Simulation summary

Crystal	Space group	Case	Method	Result
orthorhombic Nb$_4$PTe$_4$	Pbam	non-spin-polarized	r2SCAN+rVV10	theoretical density 6.46 g/cc; cohesive energy (E$_{coh}$) 5.24 eV atom⁻¹; density of states at the Fermi level 0.302 per eV per atom
layered LiNbO$_2$	-	hydrogen interstitial defect	the study of a defect in HSE06 (with r2SCAN's lattice and size correction)	HSE06 defect acceptor level above the VBM 1.96 eV; HSE06-calculated depth ΔE of the deepest defect level from the closer of E$_c$ and E$_v$ 0.81 eV; H$_i$ donor depth below the CBM, calculated with the HSE06 hybrid functional 0.81 eV; formation energy of interstitial H⁺ at the valence band maximum (HSE06, relative to H$_2$ gas) 1.80 eV